- alpha-quartz silica [P3_221], vacancy on the O sublattice, charge +1, spin 1/2, about C1 symmetry, nucleus: O with 2 Si at 1.61 Å, 3.58 Å from the atom with the most spin: HSE06 (remark: this charge is never the stable one) ¹⁷O A_iso -3.25 MHz, ¹⁷O anisotropic HFCC A_aniso (A∥ = A_iso + 2A_aniso) -0.68 MHz, CQ(¹⁷O) -5.41 MHz, EFG asymmetry (Vxx − Vyy)/Vzz 0.22, spin-up minus spin-down electron count in the atom's Voronoi cell 0.010 electrons, Np↑ − Np↓ in the atom's PAW sphere 0.002 electrons
- a 3-atom Rh cluster on W(110), lowest form found, unreacted with the surface: r2SCAN+rVV10 (remark: this method missed its lab check) Eb/n relative to isolated adatoms (positive = attractive) 0.10 eV, adatom detachment energy (one atom, final state an isolated adatom) 0.25 eV, formation energy per atom with respect to bulk metal -0.63 eV, Eb/n relative to isolated gas-phase atoms (positive = bound) 6.42 eV